Crystal & Space group & measured & Method & Result \\
\hline
Ni₆Nb₂Ta₅ & R3̄m & - & DFT-r2SCAN & shear modulus 103 GPa; Young's modulus 267 GPa; Poisson ratio 0.30; density 12.9 g/cm³; hydrostatic bulk modulus 226 GPa; universal anisotropy index 0.11 \\
Na₂H₂P₂O₆·6H₂O & C2/c & Na2H2P2O6(H2O)6 (phase not stated): refractive index = 1.5041 (single crystal, at 589 nm, greatest principal value) & r2SCAN+rVV10 shifted to the HSE06 gap & refractive index at 589 nm (at 19° from c) 1.52; refractive index at 589 nm (along b) 1.53; refractive index at 589 nm (at 44° from a) 1.54 \\
Ag₄MgSr₂Ge₃ & P4̄m2 & - & DFT-r2SCAN & unscreened plasma energy of free electrons 4.36 eV; least unscreened plasma energy over polarisations 3.96 eV; lowest plasmon 12.31 eV; plasmonic quality −ε1/ε2 at 633 nm 0.56; sunlight absorbed by an opaque piece 40 %; daylight through a 10 nm film 41 % \\
CsAsTe2 & P21/c & - & r2SCAN+rVV10 & electrons per atom (filled shells, Cs 5p) 6.0; band centre from the valence band top (filled shells, Cs 5p) -8.53 eV; electrons per atom (filled shells, As 4s) 1.9; band centre from the valence band top (filled shells, As 4s) -10.66 eV; electrons per atom (filled shells, As 4p) 3.1; band centre from the valence band top (filled shells, As 4p) -3.62 eV \\
ordered Hg₀.₅Zn₀.₅Te & Pmc2₁ & - & r2SCAN+rVV10 & bulk over shear modulus 2.64; longitudinal sound speed 3.20 km/s; transverse sound speed 1.60 km/s; mean sound speed 1.80 km/s; Debye temperature 170 K; minimum lattice thermal conductivity 0.36 W/(m K) \\
AlRhNb₆ & Pm3̄ & - & DFT-r2SCAN & field gradient Vzz (Nb) 9.30 ×10²¹ V/m²; field gradient's asymmetry (Nb) 0.48; quadrupole coupling size (Nb) 71.9 MHz; highest NQR line (Nb) 11.8 MHz; field gradient Vzz (Rh) 0.00 ×10²¹ V/m²; field gradient Vzz (Al) 0.00 ×10²¹ V/m² \\
C₁₃H₁₇NO₂Se & P1̄ & - & r2SCAN+rVV10 & nearest neighbours (H–N) 1.02 Å; nearest neighbours (C–H) 1.08 Å; nearest neighbours (C–O) 1.22 Å; nearest neighbours (C–N) 1.33 Å; nearest neighbours (C–C) 1.39 Å; nearest neighbours (C–Se) 1.83 Å \\
CuPt₄PdFe₂ & P4mm & - & DFT-r2SCAN & magnetisation 0.80 T; spin polarisation at Fermi level -38 % \\
NiSrF₄ & Cmc2₁ & - & r2SCAN+U & shear modulus 30.8 GPa; Young's modulus 81.6 GPa; Poisson ratio 0.32; density 4.59 g/cm³; hydrostatic bulk modulus 72.7 GPa; universal anisotropy index 1.2 \\
IrZr₈ & I4/mmm & - & DFT-r2SCAN & shear modulus 18.9 GPa; Young's modulus 53.5 GPa; Poisson ratio 0.41; density 7.87 g/cm³; hydrostatic bulk modulus 103 GPa; universal anisotropy index 15 \\
Al₃CuIr₂Sc₃ & P6̄2m & - & DFT-r2SCAN & mean Bader charge (Sc) 1.59 e; mean Bader charge (Ir) -2.99 e; mean Bader charge (Cu) -2.74 e; mean Bader charge (Al) 1.31 e \\
Sn₂Hf₃S₈ & C2/m & - & r2SCAN shifted to the HSE06 gap & refractive index at long wavelengths 2.95; electronic permittivity 8.69; refractive index at 589 nm 3.74; birefringence at long wavelengths 0.112; birefringence at 589 nm 0.430; onset of direct absorption at 1 per μm 1.79 eV \\